Simulation summary

Formula & Space group & System & Method & Lowest optical phonon at the zone centre (negative if imaginary) [cm⁻¹] \\
\hline
La$_2$CrNiO$_6$ & #148 & - & GGA-PBEsol & 53.19 \\
AlB2-type NbB$_2$ & - & - & GGA-PBEsol & 434.9 \\
V$_3$W$_5$ & #229 & +0.75% biaxial strain parallel to (110) & r²SCAN & 148.4 \\
Cu2GaBS4 & I-4 & +3% uniaxial strain along [100] & HSE & 78.73 \\